Simulation summary

Crystal  Functional  Remark  Result
non-crystalline 79.5SnO2-15.1Al2O3-5.4In2O3 (mol%)  r2SCAN+rVV10  a learned potential made the glass  mass density (ρ) 5.970 g/cc; elastic modulus 133 GPa; mean cation coordination number 5.58; average bond length 2.026 Å; formation energy per atom -2.06 eV atom⁻¹
non-crystalline 51.5Nb2O5-48.5TiO2 (mol%)  r2SCAN+rVV10  a learned potential made the glass  mass density (ρ) 4.176 g/cc; elastic modulus 82.5 GPa; mean cation coordination number 5.52; average bond length 1.950 Å; formation energy per atom -2.97 eV atom⁻¹
non-crystalline Ge5Te72Se23  r2SCAN+rVV10  a learned potential made the glass  mass density (ρ) 5.417 g/cc; elastic modulus 18.6 GPa; average CN 2.29; average bond length 2.707 Å; formation energy per atom 0.0769 eV atom⁻¹
non-crystalline 67.5SiO2-15.1B2O3-12GeO2-5.4Li2O (mol%)  r2SCAN+rVV10  a learned potential made the glass  mass density (ρ) 2.347 g/cc; elastic modulus 50.5 GPa; mean cation coordination number 3.76; average bond length 1.613 Å; formation energy per atom -2.70 eV atom⁻¹
a-Ta68B32  DFT-r2SCAN  a learned potential made the glass  mass density (ρ) 14.55 g/cc; average CN 11.8; average bond length 2.726 Å; formation energy per atom -0.219 eV atom⁻¹
non-crystalline 71.8SiO2-28.2B2O3 (mol%)  r2SCAN+rVV10  a learned potential made the glass  mass density (ρ) 2.056 g/cc; elastic modulus 41.9 GPa; mean cation coordination number 3.56; average bond length 1.524 Å; formation energy per atom -2.79 eV atom⁻¹
non-crystalline 39.4In2O3-18.1Ga2O3-28.3SnO2-14.2ZnO (mol%)  r2SCAN+rVV10  a learned potential made the glass  mass density (ρ) 6.428 g/cc; elastic modulus 111 GPa; mean cation coordination number 5.30; average bond length 2.074 Å; formation energy per atom -1.81 eV atom⁻¹
non-crystalline 63HfO2-30ZrO2-7TiO2 (mol%)  r2SCAN+rVV10  a learned potential made the glass  mass density (ρ) 7.815 g/cc; elastic modulus 145 GPa; mean cation coordination number 6.36; average bond length 2.102 Å; formation energy per atom -3.67 eV atom⁻¹
amorphous Si75P10B9La6 oxide  r2SCAN+rVV10  a learned potential made the glass  mass density (ρ) 2.488 g/cc; elastic modulus 55.1 GPa; mean cation coordination number 4.03; average bond length 1.664 Å; formation energy per atom -2.91 eV atom⁻¹
non-crystalline As33Ge27Te40  r2SCAN+rVV10  a learned potential made the glass  mass density (ρ) 5.246 g/cc; elastic modulus 23.9 GPa; average CN 2.88; average bond length 2.587 Å; formation energy per atom 0.0803 eV atom⁻¹
amorphous Si62Ba28La10 oxide  r2SCAN+rVV10  a learned potential made the glass  mass density (ρ) 3.939 g/cc; elastic modulus 62.2 GPa; mean cation coordination number 5.33; average bond length 2.222 Å; formation energy per atom -3.20 eV atom⁻¹
non-crystalline 33.6Al2O3-22.7Na2O-43.8SiO2 (mol%)  r2SCAN+rVV10  a learned potential made the glass  mass density (ρ) 2.526 g/cc; elastic modulus 74.5 GPa; mean cation coordination number 4.44; average bond length 1.964 Å; formation energy per atom -2.96 eV atom⁻¹
amorphous Ge31Se48Te21  r2SCAN+rVV10  a learned potential made the glass  mass density (ρ) 4.538 g/cc; elastic modulus 16.2 GPa; average CN 2.61; average bond length 2.456 Å; formation energy per atom -0.123 eV atom⁻¹
non-crystalline Ge44As18Se38  r2SCAN+rVV10  a learned potential made the glass  mass density (ρ) 4.805 g/cc; elastic modulus 34.2 GPa; average CN 3.08; average bond length 2.469 Å; formation energy per atom -0.0600 eV atom⁻¹
amorphous Sb22As19Ge16Te43  r2SCAN+rVV10  a learned potential made the glass  mass density (ρ) 5.621 g/cc; elastic modulus 24.9 GPa; average CN 2.81; average bond length 2.720 Å; formation energy per atom 0.0550 eV atom⁻¹
amorphous Hf82La12Si6 oxide  r2SCAN+rVV10  a learned potential made the glass  mass density (ρ) 8.565 g/cc; elastic modulus 130 GPa; mean cation coordination number 6.29; average bond length 2.139 Å; formation energy per atom -3.70 eV atom⁻¹